{"formula": "amorphous oxide with a metal composition of In:Ga:Zn = 5:1:6", "case": "Zn atom (bonded to 5 O; 3.81 Å from the defect) at an O vacancy holding one H (charge +1; as H on metal; the missing O was bonded to 3 In; nearest metals In at 2.1 Å, In at 2.3 Å, In at 2.5 Å, Zn at 3.4 Å and In at 3.5 Å)", "xc": "LAK on r²SCAN geometries", "remark": "such values missed their lab check; a learned potential made the glass", "⁶⁷Zn NQCC (C_Q) [MHz]": -24.7}
{"formula": "unsupported (101) nanosheet comprising 5 cationic layers of t-ZrO₂ (P42/nmc)", "case": "indexed on a 3.6 × 3.6 × 5.2 Å cell, with 4 × (O replaced by 2 F) on each face per 45 Å² cell", "xc": "r²SCAN+rVV10", "remark": "not checked against measurements; it may have no barrier to the lower form; only metastable", "mid-film cation–anion polar displacement (in-plane magnitude) [Å]": 0.057}
{"formula": "amorphous Ga-Zn oxide (Ga:Zn = 2:1)", "case": "O atom (bonded to 2 Ga and 1 Zn; 3.02 Å from the defect) at an O vacancy holding one H (charge -1; as H on metal; the missing O was bonded to 3 Ga; nearest metals Ga at 1.7 Å, Ga at 1.8 Å, Ga at 2.2 Å, Zn at 2.9 Å and Ga at 3.1 Å)", "xc": "r2SCAN", "remark": "such values missed their lab check; a learned potential made the glass; metals trap two of the electrons", "¹⁷O quadrupolar coupling constant C_Q [MHz]": 5.66, "quadrupolar asymmetry parameter ηQ": 0.37}
{"formula": "third intermediate in the aqueous cleavage of the Si-N bond of Si(NH2)F2-N(SiH3)2 (a cluster model of silicon nitride) by OH⁻ with N(CH3)4⁺", "case": "3 further explicit waters, etchant at 1 mol/L, its parts already together, associative path; at this point: adduct", "xc": "B3LYP-D4/C-PCM", "Si–N distance to the leaving group [Å]": 2.050}